DFT results

Formula, Symmetry, System, Theory, Cell volume per atom [Å^3/atom]
Mn2HfSnO6, R3, -, r²SCAN+U+rVV10, 12.1
CuInZrTe4, Pc, -, r²SCAN+rVV10, 29.9
molybdenum cobalt phosphide Mo3CoP4, P-6m2, -, r²SCAN+rVV10, 13.7
K4BN2Cl, P21, -, r2SCAN meta-GGA, 23.3
Au5FGe3, P4/nmm, -, r2SCAN meta-GGA, 19.4
yttrium iron sulfide Y2FeS4, Pnma, -, r²SCAN+rVV10, 20.7
intermetallic HfRu5Cu2, P3, non-spin-polarized, r2SCAN meta-GGA, 14.2
strontium lanthanum antimonide Sr3La2Sb4, P4_12_12, -, HSE06 hybrid DFT, 34.9